crystal, symmetry, method, result
monoclinic C6H10EuN3O11P2, C2/c, r²SCAN+rVV10, mean Bader basin volume (Eu) 14.5 Å³; mean Bader basin volume (C) 7.7 Å³; mean Bader basin volume (P) 3.5 Å³; mean Bader basin volume (O) 16.4 Å³; mean Bader basin volume (N) 9.1 Å³; mean Bader basin volume (H) 5.0 Å³
tetragonal AgCu2TiS4, I-42m, r2SCAN, mean Bader basin volume (Ag) 20.6 Å³; mean Bader basin volume (Cu) 13.4 Å³; mean Bader basin volume (Ti) 10.6 Å³; mean Bader basin volume (S) 25.0 Å³